Simulation summary

Task: estimate the SevenNet-0+D3(BJ) (machine-learned potential) result for As substituting for Se (next to 3 W) in WMoSe2S2 [P3m1] (1 in 8).
Answer: energy of substitution 0.88 eV

Task: estimate the DFT-PBE result for a Ta dopant on a Hf site in HfFe₂ [Fd-3m] (1/8 substitution) (remark: doubtful: it includes the strain energy of another functional's geometry).
Answer: energy of substitution 0.49 eV

Task: estimate the DFT-PBE result for a Si dopant on a Ga site (site 2 of 2) in InGa₂Al₃N₆ [P1] (1/4 substitution).
Answer: energy of substitution -0.05 eV

Q: What does SevenNet-0 (machine-learned potential) give for an As dopant on a Si site (site 2 of 3) in CSi₇ [R3] (1/28 substitution)?
A: The energy of substitution is 0.20 eV.

Task: estimate the DFT (LDA) result for a N dopant on a Ge site in Si₄Ge₃C [P-43m] (1/12 substitution) (remark: doubtful: it includes the strain energy of another functional's geometry).
Answer: energy of substitution -0.41 eV

Task: estimate the WC result for N substituting for O (site 4 of 4) in Re3MoO12 [P4/mmm] (1 in 24) (remark: doubtful: it includes the strain energy of another functional's geometry).
Answer: energy of substitution 3.31 eV

Task: estimate the PET-OMat-S (machine-learned potential) result for a Hf dopant on a Ti site in TiO₂ (titanium dioxide) [I4/m] (1/12 substitution).
Answer: energy of substitution -1.21 eV

Q: What does DFT-r2SCAN give for Cl substituting for C in WC [Immm] (under -1.5% of biaxial strain in the (110) plane, 1 in 16)?
A: The energy of substitution is 2.84 eV.

Task: estimate the DFT-PBE result for O substituting for N in TiMoN2 [P-3m1] (1 in 18) (remark: doubtful: it includes the strain energy of another functional's geometry).
Answer: energy of substitution -1.74 eV

Task: estimate the vdW-DF-C09 result for a Ta dopant on a W site in WMoS₄ [P-6m2] (1/4 substitution) (remark: doubtful: it includes the strain energy of another functional's geometry).
Answer: energy of substitution -0.71 eV

Task: estimate the DFT (LDA) result for an As dopant on a S site in ZrHfS₂Se₂ [P-3m1] (1/8 substitution) (remark: doubtful: it includes the strain energy of another functional's geometry).
Answer: energy of substitution 2.47 eV

Q: What does DFT (LDA) give for a P dopant on a S site (site 1 of 3) in Ta₂PdS₆ [C2/m] (1/18 substitution) (remark: doubtful: it includes the strain energy of another functional's geometry)?
A: The energy of substitution is 1.97 eV.

Q: What does DFT (LDA) give for a Bi dopant on a Ge site in Si₂CGe [P3m1] (1/9 substitution) (remark: doubtful: it includes the strain energy of another functional's geometry)?
A: The energy of substitution is 2.67 eV.

Task: estimate the SevenNet-0 (machine-learned potential) result for Ti substituting for Mo in WMoCuAl5 [P4/mmm] (1 in 4).
Answer: energy of substitution -0.01 eV

Q: What does DFT (LDA) give for Al substituting for Zn in InGaZnO4 [R3m] (1 in 4) (remark: doubtful: it includes the strain energy of another functional's geometry)?
A: The energy of substitution is -2.79 eV.

Task: estimate the DFT-r2SCAN result for an Al dopant on a Cr site in Mo₃CrN₄ [P-3m1] (1/4 substitution).
Answer: energy of substitution -0.94 eV